DFT results

At the HSE level, a rhenium-for-beryllium substitution (Re_Be) in wurtzite beryllium monoxide (P6_3mc, #186) shows a distance from the Re atom to its nearest neighbour, O (charge +1) of 1.91 Å, a displacement of the Re atom from the lattice site (charge +1) of 0.32 Å, a distance from the Re atom to its nearest neighbour, O (charge 0) of 1.97 Å, a displacement of the Re atom from the lattice site (charge 0) of 0.39 Å, a distance from the Re atom to its nearest neighbour, O (charge -1) of 2.05 Å and a displacement of the Re atom from the lattice site (charge -1) of 0.40 Å.

At the HSE level, a rhenium-for-aluminum substitution (Re_Al) in Y3Al5O12 garnet (lattice site of multiplicity 16 and Wyckoff letter a, bonded to 6 O, bond lengths averaging 1.92 Å) shows a distance from the Re atom to its nearest neighbour, O (charge +4) of 1.86 Å, a displacement of the Re atom from the lattice site (charge +4) of 0.00 Å, a distance from the Re atom to its nearest neighbour, O (charge +3) of 1.89 Å, a displacement of the Re atom from the lattice site (charge +3) of 0.00 Å, a distance from the Re atom to its nearest neighbour, O (charge +2) of 1.93 Å and a displacement of the Re atom from the lattice site (charge +2) of 0.00 Å.

According to r²SCAN, a rhenium-for-titanium substitution (Re_Ti) in lead zirconate titanate 50/50 (Pb2ZrTiO6) (R3m, #160) (remark: this charge state isn't settled) has a distance from the Re atom to its nearest neighbour, O (charge +3) of 1.84 Å, a displacement of the Re atom from the lattice site (charge +3) of 0.08 Å, a distance from the Re atom to its nearest neighbour, O (charge +2) of 1.81 Å, a displacement of the Re atom from the lattice site (charge +2) of 0.08 Å, a distance from the Re atom to its nearest neighbour, O (charge +1) of 1.91 Å and a displacement of the Re atom from the lattice site (charge +1) of 0.07 Å.